DFT results

We ran DD-PBE0 on HSE06 geometries on Cl on C's site next to vanadium (V, which isn't a vacancy) on Si's site in 4H-SiC (P63mc) (4H polytype, charge +3, spin 1/2, on the quasi-cubic site of C and the quasi-cubic site of Si, about Cs symmetry, nucleus: Cl with 3 Si at 2.30 to 2.31 Å and 1 V at 2.47 Å, part of the defect, 2.47 Å from the atom with the most spin) and found that its quadrupolar coupling constant C_Q of chlorine-35 is 2.91 MHz and its ∫(ρ↑ − ρ↓) dV over the atom's Voronoi cell is 0.006 electrons.
We ran PBEsol on HSE06 geometries on the (Cl_O–Zn_Al) defect complex in alpha-Al2O3 (R-3c) (charge +1, spin 1/2, about C1 symmetry, nucleus: Cl with 3 Al at 2.14 to 2.25 Å and 1 Zn at 2.41 Å, part of the defect, 2.7 Å from the atom with the most spin) (remark: the sign means little, as η is near 1) and found that its quadrupolar coupling constant C_Q of chlorine-35 is 11.9 MHz.